DFT results

- splitting of the Si–Si bond of the SiGe model cluster SiH2(OH)-Si(SiH3)(GeH3)2 on reaction with the F⁻ anion under aqueous conditions, extra explicit waters: 3, etchant: 1 M, mechanism: associative: PBE0-D3(BJ)/SMD//B3LYP-D4 (remark: this method missed its lab check; the change with temperature is unreliable) log₁₀(k_TST/s⁻¹) per bond (80 °C, [etchant] = 1 M) 3.2
- the aqueous cleavage of the Si-O bond of Si(OH)3-OAs(OH)2 (a cluster model of arsenic-doped oxide) by HF with H3O⁺, 3 further explicit waters, etchant at 1 mol/L, its parts already together, associative path: LC-ωPBE-D3(BJ)/SMD//B3LYP-D4 (remark: this method missed its lab check; the change with temperature is unreliable) common logarithm of the transition-state theory (TST) rate per bond per second with 1 molar pre-associated etchant at 80 °C 3.4
- the aqueous cleavage of the Si-B bond of SiH2(OH)-BH3⁻ (a cluster model of boron-doped silicon) by HF2⁻, 3 further explicit waters, etchant at 1 mol/L, direct path with no adduct: DLPNO-CCSD(T)/CBS//B3LYP-D4 plus ωB97M-V/SMD solvation (remark: this method missed its lab check; the change with temperature is unreliable; continuum solvation is poor at so high a charge) log₁₀(k_TST/s⁻¹) per bond (80 °C, [etchant] = 1 M) -6.7
- the aqueous cleavage of the Si-C bond of Si(OH)3-CH2SiH3 (a cluster model of SiC or SiCO) by water, no further explicit waters, etchant at 1 mol/L, direct path with no adduct: ωB97M-V/C-PCM//B3LYP-D4 (remark: this method missed its lab check; the change with temperature is unreliable) log10 of the per-bond transition state theory rate in s⁻¹ at 80 °C in pure H2O -18.4, log10 of the per-bond transition state theory rate in s⁻¹ at 160 °C in pure H2O -13.6
- aqueous cleavage of the Si-O bond of Si(CH3)3-OSi(CH3)2(OSi(CH3)3) by OH⁻, extra explicit waters: 3, etchant: 1 M, mechanism: associative: ωB97M-V/C-PCM//B3LYP-D4 (remark: this method missed its lab check; the change with temperature is unreliable) log₁₀(k_TST/s⁻¹) per bond (80 °C, [etchant] = 1 M) -1.5
- aqueous cleavage of the B-O bond of [B(OH)3-OSiH3]⁻ (a cluster model of borosilicate glass) by water (helped by H3PO4), 3 extra explicit H2O, [etchant] = 1 M, dissociative mechanism: ωB97M-V/C-PCM//B3LYP-D4 (remark: this method missed its lab check; the change with temperature is unreliable) log₁₀(k_TST/s⁻¹) per bond (80 °C, [etchant] = 1 M) 5.7, log₁₀(k_TST/s⁻¹) per bond (160 °C, [etchant] = 1 M) 6.9
- Si-N cleavage reaction in the SiN_x wet etch by aqueous H3PO4 (model cluster Si(NH2)3-NHSi(NH2)3), extra explicit waters: 3, etchant: 1 M, mechanism: associative: LC-ωPBE-D3(BJ)/SMD//B3LYP-D4 (remark: this method missed its lab check; the change with temperature is unreliable; probably overstates the barrier, as another protonated group would leave first; ωB97M-V's Si-N barriers are far below those from measured etch rates) log₁₀(k_TST/s⁻¹) per bond (80 °C, [etchant] = 1 M) 8.9, log₁₀(k_TST/s⁻¹) per bond (160 °C, [etchant] = 1 M) 9.7
- Si-N bond-breaking step for H-rich SiN_x:H or polysilazane (cluster model SiH2(NH2)-NHSiH3) reacting with the HF/H3O⁺ pair in water, 3 more waters included explicitly, 1 mol dm⁻³ etchant with its components already associated, proceeds associatively: PBE0-D3(BJ)/SMD//B3LYP-D4 (remark: this method missed its lab check; the change with temperature is unreliable; probably overstates the barrier, as another protonated group would leave first; ωB97M-V's Si-N barriers are far below those from measured etch rates) common logarithm of the transition-state theory (TST) rate per bond per second with 1 molar pre-associated etchant at 80 °C 9.2
- the aqueous cleavage of the Si-O bond of Si(OH)2-O in the ring Si(OH)2O(Si(OH)2O) (a cluster model of strained SiO2) by acid hydrolysis with H3O⁺, 3 further explicit waters, etchant at 1 mol/L, associative path: ωB97M-V/C-PCM//B3LYP-D4 (remark: this method missed its lab check; the change with temperature is unreliable; the vibrations don't confirm a saddle; probably too high, as the hydronium must stay beside the bond) log₁₀(k_TST/s⁻¹) per bond (80 °C, [etchant] = 1 M) 3.3, log₁₀(k_TST/s⁻¹) per bond (160 °C, [etchant] = 1 M) 3.3
- acid hydrolysis of the Sn–O bond in the SnO2 cluster model Sn(OH)3-OSn(OH)3 by aqueous H3O⁺, hydrolysis reaction, 2 additional explicit waters, etchant concentration 1 mol/L: ωB97M-V/C-PCM//B3LYP-D4 (remark: this method missed its lab check; the change with temperature is unreliable; the metal has fewer neighbors than in many solids, so may react far more easily than its film; the metal may hold too few waters; ωB97M-V's barriers on metals are below measured ones; forms with a further bridge, which can be much lower, were left out) log₁₀(k_TST/s⁻¹) per bond (80 °C, [etchant] = 1 M) 3.4, log₁₀(k_TST/s⁻¹) per bond (160 °C, [etchant] = 1 M) 5.0
- the aqueous cleavage of the Si-N bond of Si(NH2)(OH)2-NHSiH3 (a cluster model of silicon nitride) by HF with H3O⁺, 3 further explicit waters, etchant at 1 mol/L, its parts already together, associative path: r2SCAN-D4/SMD//B3LYP-D4 (remark: this method missed its lab check; the change with temperature is unreliable; probably overstates the barrier, as another protonated group would leave first; rough, as its top isn't a saddle; ωB97M-V's Si-N barriers are far below those from measured etch rates) common logarithm of the transition-state theory (TST) rate per bond per second with 1 molar pre-associated etchant at 80 °C 10.2
- Si cluster model Si(OH)2F-SiH3 undergoing Si-Si oxidation by aqueous peroxyacetic acid, 1 M etchant, +3 explicit H2O, multi-step oxidation: ωB97M-V/C-PCM//B3LYP-D4 (remark: this method missed its lab check; the change with temperature is unreliable) log₁₀(k_TST/s⁻¹) per bond (80 °C, [etchant] = 1 M) 0.8